- europium nickel germanide EuNiGe$_{3}$ (space group #107), (1 0 0) surface plane, film thickness 8.6 Å: DFT-PBEsol surface formation energy 0.98 J/m^2
- AuCu5Zn2 (space group Pbam), neutral Cu vacancy (site 2 of 3), 32-atom cell, from the pure elements: PET-OMat-S (machine-learned potential) E$_{f}$ 0.81 eV
- SrAg2InGa (space group Imm2), (010) surface, 8.9 Å film: vdW-DF-C09 (remark: doubtful: it includes the strain energy of another functional's geometry) surface formation energy 1.04 J/m^2
- silver cadmium aluminum selenide AgCd$_{2}$AlSe$_{4}$ (space group #121): PET-MAD-S 1.6 (machine-learned potential) (remark: without LO-TO splitting) highest optical phonon frequency at Γ 342 1/cm
- tungsten molybdenum aluminum nitride WMoAl$_{2}$N$_{4}$ (space group #156), point defect $\mathrm{C_{N}}$ (next to 4 Al), site fraction 1/16: DFT-HSE06 calculated energy gap between occupied and unoccupied states 0.000 eV
- magnesium scandium gallium oxide Mg$_{2}$Sc$_{3}$GaO$_{8}$ (space group #8), point defect $\mathrm{S_{O}}$ (site 5 of 8), site fraction 1/16: DFT-HSE06 calculated widest gap in the density of states around E$_{F}$ 4.237 eV, calculated energy gap between occupied and unoccupied states 4.237 eV
- AuAsO4 (space group C2/c): DFT-r2SCAN density ρ 6.062 g/cm^3, nearest-neighbor distance averaged over all atoms 1.757 Å, a-axis lattice constant 8.068 Å, b lattice parameter 5.833 Å, cell parameter along the c axis 7.865 Å, lattice parameter β (conventional cell) 96.15 deg
- low cristobalite (O$_{2}$Si), point defect $\mathrm{Nb_{Si}}$, doped with 12.5% niobium: DFT-HSE06 (remark: doubtful: the cells may differ in a second way, such as a distortion that only some of them made, so their differences needn't come from the stated change) calculated widest gap in the density of states around E$_{F}$ 3.569 eV, calculated energy gap between occupied and unoccupied states 2.865 eV [experiment: undoped O2Si (amorphous, fused silica): band gap 9.0 eV (298 K)]
- Sc3BiS6 (space group P21/m), (010) surface, 7.5 Å film: DFT-PBEsol calculated VBM–CBM gap 1.51 eV
- calcium magnesium tungsten oxide CaMgW$_{2}$O$_{8}$ (space group #82): DFT-PBEsol maximum zone-centre vibrational frequency of the computational cell 895.8 1/cm
- lutetium scandium oxide LuScO$_{3}$ (space group #62), (1 0 0) surface plane, film thickness 5.6 Å: HSE12 E$_{vac}$ − E$_{VBM}$ 6.90 eV
- Zr2NiS4 (space group Cm), (010) surface, 9.1 Å film: DFT-HSE06 calculated lowest direct bandgap 0.987 eV
- Zr-Ga compound ZrGa$_{2}$ (space group #65), (0 1 0) surface plane, film thickness 6.4 Å: DFT-PBEsol density of electronic states g(E) within roughly 0.2 eV on either side of the Fermi level 0.361 states/eV per atom
- vanadium nickel silicide VNi$_{2}$Si$_{3}$ (space group #115), point defect $\mathrm{C_{i}}^{×}$, 24-atom supercell, elemental reference states: PET-OMat-S (machine-learned potential) E$_{f}$ 1.79 eV
- strontium magnesium iridium antimonide Sr$_{2}$MgIr$_{4}$Sb$_{3}$ (space group #115), point defect $\mathrm{Mg_{i}}^{×}$, 30-atom supercell, elemental reference states: DFT-HSE06 (remark: doubtful: it includes the strain energy of another functional's geometry) E$_{f}$ 2.23 eV
- rock salt BaO, point defect $\mathrm{P_{O}}$, site fraction 1/16: DFT-PBEsol substitution energy 5.54 eV
- ordered W$_{1.5}$Mo$_{0.5}$Cr(1 1 0) (space group #123), film thickness 8.6 Å: DFT-HSE06 (remark: doubtful: it includes the strain energy of another functional's geometry) surface formation energy 3.67 J/m^2
- V3Rh7 (space group C2/m): DFT-PBEsol lowest optical phonon frequency at Γ (imaginary shown as negative) 97.78 1/cm
- Ru-Ni-Ag compound RuNi$_{4}$Ag$_{3}$ (space group #1): DFT-r2SCAN density of electronic states g(E) within roughly 0.4 eV on either side of the Fermi level 0.966 states/eV per atom, spin polarisation of the electronic states near the Fermi level -60.05 %, largest single-site spin moment (m$_{max}$) 1.674 μ_B
- L12-ordered Au$_{3}$Cu, point defect $\mathrm{Cd_{Au}}$, site fraction 1/24: r2SCAN+D3(BJ)-ATM+SOC (remark: doubtful: it includes the strain energy of another functional's geometry) substitution energy -0.27 eV
- Sc4AgZn (space group P4/mmm): DFT (LDA) density of electronic states g(E) within roughly 0.2 eV on either side of the Fermi level 1.693 states/eV per atom
- ordered Hf$_{0.5}$Ti$_{0.5}$O$_{2}$ (space group #4), point defect $\mathrm{Va_{Hf}}^{×}$, 24 atoms/cell: DFT-HSE06 calculated energy gap between occupied and unoccupied states 1.768 eV, net μ$_{spin}$ per cell 2 μ_B, largest single-site spin moment (m$_{max}$) 0.740 μ_B
- La-Ag-Al compound LaAg$_{2}$Al$_{2}$ (space group #139), (1 0 0) surface plane, film thickness 9.0 Å: DFT-PBEsol surface formation energy 1.26 J/m^2
- titanium ruthenium nickel antimonide Ti$_{2}$RuNiSb$_{2}$ (space group #122), (1 1 0) surface plane, film thickness 10.6 Å: DFT-PBEsol electron affinity 4.15 eV